crystal; space group; theory; result
Sr3CoRhO6; C2/c; r²SCAN+U; "phonon free energy at 50 K 53 meV atom⁻¹; phonon free energy at 100 K 51 meV atom⁻¹; phonon free energy at 200 K 40 meV atom⁻¹; phonon free energy at 298 K 20 meV atom⁻¹; phonon free energy at 600 K -81 meV atom⁻¹; phonon free energy at 1000 K -271 meV atom⁻¹"
Zn2SiTe4; I-42m; HSE06+SOC; intrinsic σ/τ at 900 K 0.00017 ×10¹⁸ per Ω m s